transition-state theory on ωB97M-V//r2SCAN+rVV10 run on a-HfO₂ slab with 6.7 surface OH per nm², Hf(NO3)4 adsorbed on a full inhibitor layer of butanethiol (bound by BuSH + OH* → C4H9S* + H2O; 3.3 per nm²), less one molecule per cell,, 1.19 nm² of surface per supercell (remark: not checked against measurements; one patch of a glass that a learned potential made; with estimated vibrations) finished: Arrhenius E_des for intact molecular desorption at 250 °C = 1.73 eV, log10 of the molecular desorption rate constant in s⁻¹ at 150 °C = -1.3, log10 of the molecular desorption rate constant in s⁻¹ at 250 °C = 2.7, log10 of the molecular desorption rate constant in s⁻¹ at 350 °C = 5.4